Calculated properties

| compound | symmetry | system | functional | remark | result |
|---|---|---|---|---|---|
| amorphous InGaZnO4 of low density (5.53 g/cm³) | - | Zn atom (with a share of the trapped electrons; neighbours O at 1.94, 2.11 and 2.11 Å; nearest metal In at 2.57 Å; 3.01 Å from the defect) at interstitial H (charge -1; as a hydroxyl; nearest metals Ga at 2.4 Å, Zn at 2.5 Å, Ga at 2.7 Å, In at 2.9 Å and Zn at 3.0 Å) | LAK on r2SCAN geometries | such values missed their lab check; a learned potential made the glass; metals trap two of the electrons, and in HSE06 such forms are almost never as stable as charge +1; includes a lasting rearrangement of the glass; the sign means little, as η is near 1 | nuclear quadrupole coupling constant C_Q of ⁶⁷Zn -31.8 MHz; quadrupolar asymmetry parameter ηQ 0.90 |
| *CH₃N(CH₃)CHO → *CH₃N(CH)CH₃ + *O over Cu(111) | - | - | harmonic transition-state theory on rev-vdW-DF2 | this method missed its lab check on barriers | log10 kf(200 °C) in s⁻¹ -5.9; log10 kf(300 °C) in s⁻¹ -2.7; log10 kf(400 °C) in s⁻¹ -0.5; log10 of the backward rate constant in site⁻¹ s⁻¹ at 300 °C and unit coverages 9.0; log10 of the reactive sticking probability at 300 °C -14.2 |
| monoclinic HfO₂ | P2₁/c, no. 14 | Co interstitial, spin-polarized, total moment 1 μB at charge state +2 and 2 μB at charge state +1 | r2SCAN + one-dimensional multiphonon theory with HSE06 coupling | a lower electronic state was found; the host also self-traps holes; such values missed their lab check badly, and real capture can be far faster | σp(T = 300 K) for direct multiphonon capture of a hole at a defect of charge +1 5.5e-21 cm² |
| amorphous SiO₂ surface with an OH density of 4.1 nm⁻² | - | reaction O-H* + HfI4 → O-HfI3* + HI, A = 1.45 nm² per cell | rev-vdW-DF2//r2SCAN+rVV10 | r2SCAN+rVV10 missed its lab check on barriers; one patch of a glass that a learned potential made; the adsorbed and transition states count from slightly different forms of the surface; the slab has a lower form | activation energy Ea referenced to the adsorbed state 0.51 eV |